Simulation summary

| Compound | Symmetry | Case | Functional | Remark | Result |
|---|---|---|---|---|---|
| hexagonal K$_{2}$NaBi | P6$_{3}$/mmc, No. 194 | neutral vacancy on the Na sublattice, 32-site supercell | HSEsol | - | total magnetization of the cell 3 Bohr magnetons; maximum local spin moment 0.270 Bohr magnetons |
| tetragonal Ti$_{3}$WNi$_{2}$ | P4/mmm, No. 123 | - | PET-OMat-S (machine-learned potential) | - | c$_{44}$ 52.63 GPa; Poisson's ratio (Voigt–Reuss–Hill average) 0.354; isotropic aggregate V$_{P}$ 5.144 km/s; shear sound speed (polycrystalline) 2.447 km/s; Debye temperature from elastic constants 336.3 K |
| orthorhombic CaZn | Cmcm, No. 63 | neutral native Ca interstitial, 24-site supercell | DFT (LDA) | - | average DOS within approximately ±0.4 eV of the Fermi level 0.757 states/eV per atom |
| trigonal Al$_{2}$WO$_{6}$(11-20) slab | P-31m, No. 162 | 7.2-Å-thick slab | DFT-r2SCAN | doubtful: the cell's symmetry or starting geometry may have kept it from a lower structure | surface formation energy 1.6 J/m² |
| rhombohedral FeRh$_{4}$Si$_{2}$(10-11) slab | R-3m, No. 166 | 10.4-Å-thick slab | rMS-RPBEl | doubtful: it includes the strain energy of another functional's geometry | surface formation energy 2.2 J/m² |
| rhombohedral ZnGeN$_{2}$ | R3m, No. 160 | - | DFT (LDA) | doubtful: it includes the strain energy of another functional's geometry | heat of formation -0.4 eV/atom |
| CsCl-type LiPb | - | Ni-on-Li substitution, x_Ni = 6.25% | DFT-r2SCAN | - | average DOS within approximately ±0.4 eV of the Fermi level 0.354 states/eV per atom |
| trigonal Zr$_{8}$In$_{2}$C$_{3}$N$_{3}$ | P-3m1, No. 164 | neutral vacancy on the C sublattice (site 1 of 2), 48-site supercell | DFT-r2SCAN | - | average DOS within approximately ±0.4 eV of the Fermi level 0.313 states/eV per atom |
| tetragonal Sc$_{2}$BiO$_{2}$ | I4/mmm, No. 139 | - | HSE12 | - | calculated VBM–CBM gap 0.0 eV |
| hexagonal Zn$_{4}$Al$_{3}$(0001) slab | P6$_{3}$/m, No. 176 | 6.9-Å-thick slab | HSEsol | - | work function Φ 4.2 eV |
| trigonal LiRhSe$_{2}$ | P-3m1, No. 164 | neutral Ar interstitial, 36-site supercell | MGGAC | - | median energy of optical excitations 3.052 eV |
| V3W5 | Im-3m | - | DFT-HSE06 | - | average DOS within approximately ±0.4 eV of the Fermi level 0.503 states/eV per atom |
| orthorhombic Y$_{3}$Si | Pnma, No. 62 | neutral vacancy on the Y sublattice (14-fold site), supercell size: 32 atoms, chemical potential limit: Y-rich | DFT-HSE06 | doubtful: it includes the strain energy of another functional's geometry | ΔE$_{f}$ 2.9 eV |
| rock-salt CrN | Fm-3m | (001) surface, 6.1 Å film | PBEsol+SOC | not the ground state | total magnetic moment per atom 1.3 Bohr magnetons per atom |
| rhombohedral RbScS$_{2}$(11-20) slab | R-3m, No. 166 | 9.5-Å-thick slab | WC | - | electron affinity 2.3 eV |
| monoclinic In$_{3}$Au$_{2}$Sb$_{3}$P$_{2}$ | C2/m, No. 12 | - | MACE-MPA-0 (machine-learned potential) | - | compression modulus 57 GPa |
| trigonal VSn$_{3}$S$_{4}$Te$_{4}$ | P3m1, No. 156 | P-on-S substitution (site 4 of 4), 1/12 substitution | rVV10 | doubtful: the cells may differ in a second way, such as a distortion that only some of them made, so their differences needn't come from the stated change | average DOS within approximately ±0.4 eV of the Fermi level 0.554 states/eV per atom; spin polarisation near the Fermi level 22.21 %; total magnetization of the cell 3.566 Bohr magnetons; maximum local spin moment 1.366 Bohr magnetons |
| tetragonal CdZnO$_{2}$ | I-42d, No. 122 | neutral vacancy on the Cd sublattice, 32-site supercell | r2SCAN+D3(BJ)-ATM | - | total magnetization of the cell 1.991 Bohr magnetons; maximum local spin moment 0.381 Bohr magnetons |
| orthorhombic SrPb$_{3}$Ti$_{4}$O$_{12}$ | Amm2, No. 38 | - | DFT-r2SCAN | - | unit cell dimension a 7.732 Å; cell length b 7.717 Å; lattice parameter c 8.634 Å |
| K2NbCl6 | P4/mnc | - | DFT-r2SCAN | - | unit cell dimension a 6.913 Å; lattice parameter c 10.23 Å |
| monoclinic TaMo$_{3}$Ge$_{4}$Si$_{4}$ | Pm, No. 6 | - | BLYP | - | average DOS within approximately ±0.4 eV of the Fermi level 0.229 states/eV per atom |
| hexagonal Ti$_{4}$GaGeN$_{2}$(11-20) slab | P-6m2, No. 187 | 4.5-Å-thick slab | DFT-HSE06 | doubtful: it includes the strain energy of another functional's geometry | surface formation energy 2.1 J/m² |
| monoclinic ZrNbNiP(010) slab | P2$_{1}$/m, No. 11 | 7.1-Å-thick slab | DFT-HSE06 | doubtful: it includes the strain energy of another functional's geometry | surface formation energy 2.4 J/m² |
| cubic CrIrAl$_{2}$(110) slab | Fm-3m, No. 225 | 4.2-Å-thick slab | DFT-r2SCAN | - | surface formation energy 1.9 J/m² |